compound; system; functional; remark; result
amorphous HfO2 with 6.7 OH per nm²; C atom (bonded to H and 2 C) of intact adsorbed hexafluoroacetylacetone (enol), coverage 0.84 per nm²; r2SCAN ΔSCF on r2SCAN+rVV10 geometries; "not checked against measurements; one small patch, and a learned potential made the glass; at best metastable, as a reacted form is lower; a bond of the surface opens"; "C 1s binding energy shift vs. C bound to H and 2 C in gaseous hexafluoroacetylacetone -2.33 eV; initial-state part of the C 1s shift (relative to C bonded to H and 2 C in gaseous Hhfac) -0.92 eV; final-state (screening) part of the C 1s shift (relative to C bonded to H and 2 C in gaseous Hhfac) -1.41 eV"
a-SiO2 (4.1 OH/nm²); "C atom (in a molecule with no bond to the surface; bonded to 3 H and N; one of 4 alike) of intact adsorbed SiMe2(NMe2)2, surface coverage 0.69 nm⁻²"; PBEsol ΔSCF on r2SCAN+rVV10 geometries; "not checked against measurements; one small patch, and a learned potential made the glass; the surface is metastable, as it has a lower form"; ΔBE(C 1s) relative to C bonded to 3 H and 1 N in Me2Si(NMe2)2(g) 0.31 eV
Ru(0001), with a quarter layer of O in hcp hollows (2×2); "C atom (in C6H18HfN3; bonded to 3 H and N; one of 6 alike) of the adsorbed product of the step Hf(NMe2)4 → Hf(NMe2)3* + NMe2*, coverage 0.99 per nm²"; RPBE ΔSCF on r2SCAN+rVV10 geometries; "not checked against measurements; the product may have lower forms"; chemical shift of the carbon 1s binding energy relative to C with 3 H and one N as neighbours in TDMAH vapour, with the surface's pre-adsorption work function added -0.69 eV
Ir(111), with a quarter layer of O in fcc hollows (2×2); "C atom (bonded to 3 H and N; C-N 1.46 Å; one of 2 alike) of intact adsorbed SiMe2(NMe2)2, coverage 0.98 per nm²"; PBEsol ΔSCF on r2SCAN+rVV10 geometries; not checked against measurements; C 1s core-electron binding energy shift (ΔCEBE) from C attached to 3 H and one N in an isolated SiMe2(NMe2)2 molecule after adding the work function of the surface without adsorbate 0.10 eV
pristine molybdenum (110) substrate; C atom (bonded to 2 H, C and Zn) of intact adsorbed ZnEt2, surface coverage 0.89 nm⁻²; RPBE ΔSCF on r2SCAN+rVV10 geometries; "not checked against measurements; at best metastable, as a reacted form is lower"; core-level C 1s binding-energy shift (relative to C bonded to 2 H, C and Zn in gaseous ZnEt2, after adding the adsorbate-free surface's work function) -1.77 eV
clean (0001) face of Al2O3 in the alpha phase; "C atom (bonded to 3 H and C; one of 4 alike) of intact adsorbed Hf(NEtMe)4, surface coverage 0.73 nm⁻²"; r2SCAN ΔSCF on r2SCAN+rVV10 geometries; not checked against measurements; "C 1s XPS chemical shift with respect to C bonded to 3 H and one C in gaseous tetrakis(ethylmethylamido)hafnium -0.52 eV; initial-state part of the C 1s shift (relative to C bonded to 3 H and C in gaseous Hf(NEtMe)4) 0.32 eV; final-state (screening) part of the C 1s shift (relative to C bonded to 3 H and C in gaseous Hf(NEtMe)4) -0.84 eV"
pristine RuAl(110); "C atom (bonded to 3 H and N; C-N 1.47 Å; one of 6 alike) of intact adsorbed Ti(NMe2)4, surface coverage 1.00 nm⁻²"; RPBE ΔSCF on r2SCAN+rVV10 geometries; not checked against measurements; C 1s core-level shift (CLS) from C bonded to 3 H and one N in an isolated TDMAT molecule, referred to the vacuum level by adding the adsorbate-free slab's work function -0.83 eV
clean Si(100)-p(2×2) with buckled dimers; C atom (bonded to 2 O, and to Si of the surface) of intact adsorbed CO2, surface coverage 0.85 nm⁻²; HSE06 ΔSCF on r2SCAN+rVV10 geometries; "not checked against measurements; less sure, as electrons probably drifted into a level that the hole pulls down"; ΔEB(C 1s) relative to C bound to 2 O in CO2(g) -5.59 eV
NH2/NH-terminated β-Si3N4(0001) with 6.0 NH2 nm⁻² and 6.0 NH nm⁻²; "C atom (in C13H17HfO; bonded to 3 H and O) of the adsorbed product of the step N-H* + Hf(MeCp)2Me(OMe) → N-Hf(MeCp)2(OMe)* + CH4, surface coverage 0.67 nm⁻²"; PBEsol ΔSCF on r2SCAN+rVV10 geometries; "not checked against measurements; the product may have lower forms"; core-level C 1s binding-energy shift (relative to C bonded to 3 H and O in gaseous Hf(MeCp)2Me(OMe)) -0.94 eV